Al$_{5}$Rh$_{2}$Hf (I4/mmm); r²SCAN; mean Bader charge (Hf): 0.82 e; mean Bader charge (Rh): -2.65 e; mean Bader charge (Al): 0.89 e
YVO$_{4}$ (yttrium vanadate) (Cmcm); r²SCAN; mean Bader charge (Y): 2.32 e; mean Bader charge (V): 2.27 e; mean Bader charge (O): -1.15 e
NpCu$_{2}$Sr$_{2}$S$_{5}$ (C2/m); r²SCAN; mean Bader charge (Sr): 1.55 e; mean Bader charge (Cu): 0.47 e; mean Bader charge (Np): 1.95 e; mean Bader charge (S): -1.20 e
C$_{11}$H$_{13}$Cl$_{2}$N$_{3}$OPt (P$\bar{1}$); r²SCAN+rVV10; mean Bader charge (N): -0.92 e; mean Bader charge (H): 0.12 e; mean Bader charge (Pt): 0.75 e; mean Bader charge (C): 0.25 e; mean Bader charge (O): -1.23 e; mean Bader charge (Cl): -0.55 e
TaSi (P213); r²SCAN; mean Bader charge (Ta): 0.88 e; mean Bader charge (Si): -0.88 e
AlPd$_{3}$La$_{2}$Ge$_{4}$ (P$\bar{4}$m2); r²SCAN; mean Bader charge (La): 1.58 e; mean Bader charge (Pd): -0.84 e; mean Bader charge (Al): 1.48 e; mean Bader charge (Ge): -0.53 e
AlAgSc (P$\bar{6}$2m); r²SCAN; mean Bader charge (Sc): 1.55 e; mean Bader charge (Ag): -2.03 e; mean Bader charge (Al): 0.48 e
C$_{17}$H$_{16}$N$_{4}$O$_{2}$ (P$\bar{1}$); r²SCAN+rVV10; mean Bader charge (C): 0.34 e; mean Bader charge (H): 0.11 e; mean Bader charge (O): -1.16 e; mean Bader charge (N): -1.30 e
Pt$_{7}$Ca$_{3}$B$_{2}$ (R$\bar{3}$m); r²SCAN; mean Bader charge (Ca): 1.43 e; mean Bader charge (Pt): -0.71 e; mean Bader charge (B): 0.35 e
C$_{2}$H$_{8}$AsNO$_{6}$ (P2$_{1}$/c); r²SCAN+rVV10; mean Bader charge (C): 1.00 e; mean Bader charge (H): 0.47 e; mean Bader charge (As): 2.83 e; mean Bader charge (O): -1.24 e; mean Bader charge (N): -1.16 e
CuPt$_{3}$Sc$_{2}$Si$_{4}$ (P$\bar{4}$m2); r²SCAN; mean Bader charge (Sc): 1.66 e; mean Bader charge (Pt): -2.23 e; mean Bader charge (Cu): -0.11 e; mean Bader charge (Si): 0.87 e
AgNb14O36 (Immm); r²SCAN; mean Bader charge (Ag): 0.94 e; mean Bader charge (Nb): 2.88 e; mean Bader charge (O): -1.15 e
Pu2O5 (C2/c); r²SCAN+U; mean Bader charge (Pu): 2.60 e; mean Bader charge (O): -1.04 e
BaTi(PO4)2 (P-3m1); r²SCAN; mean Bader charge (Ba): 1.72 e; mean Bader charge (Ti): 2.48 e; mean Bader charge (P): 3.90 e; mean Bader charge (O): -1.50 e
Sr2NpPuN4 (P2/m); r²SCAN; mean Bader charge (Sr): 1.42 e; mean Bader charge (Np): 2.08 e; mean Bader charge (Pu): 1.97 e; mean Bader charge (N): -1.72 e
Ba$_{3}$TeO$_{6}$ (barium orthotellurate) (P2$_{1}$/c); r²SCAN; mean Bader charge (Ba): 1.59 e; mean Bader charge (Te): 3.39 e; mean Bader charge (O): -1.36 e
In$_{2}$Ni$_{4}$Ca (I4/mcm); r²SCAN; mean Bader charge (Ca): 1.38 e; mean Bader charge (Ni): -0.42 e; mean Bader charge (In): 0.15 e
BiRhCa (Pnma); r²SCAN; mean Bader charge (Ca): 1.38 e; mean Bader charge (Rh): -1.02 e; mean Bader charge (Bi): -0.36 e
In$_{3}$Mg$_{2}$Sc (P$\bar{1}$); r²SCAN; mean Bader charge (Sc): 1.33 e; mean Bader charge (Mg): 1.26 e; mean Bader charge (In): -1.28 e
AuPt$_{2}$Sc (I$\bar{4}$m2); r²SCAN; mean Bader charge (Sc): 1.72 e; mean Bader charge (Pt): -0.64 e; mean Bader charge (Au): -0.45 e
AgTl$_{3}$Na$_{2}$Cl$_{6}$ (C2/m); r²SCAN+rVV10; mean Bader charge (Na): 0.88 e; mean Bader charge (Tl): 0.71 e; mean Bader charge (Ag): 0.62 e; mean Bader charge (Cl): -0.75 e
KAlH4P4O14 (P-1); r²SCAN+rVV10; mean Bader charge (K): 0.90 e; mean Bader charge (Al): 2.63 e; mean Bader charge (H): 0.68 e; mean Bader charge (P): 3.90 e; mean Bader charge (O): -1.56 e
ordered Ta$_{0.25}$Nb$_{0.75}$W (Pmmm); r²SCAN; mean Bader charge (Ta): 0.66 e; mean Bader charge (Nb): 0.69 e; mean Bader charge (W): -0.68 e
UAgTlSe$_{4}$ (P$\bar{1}$); r²SCAN+rVV10; mean Bader charge (Tl): 0.59 e; mean Bader charge (Ag): 0.25 e; mean Bader charge (U): 1.96 e; mean Bader charge (Se): -0.70 e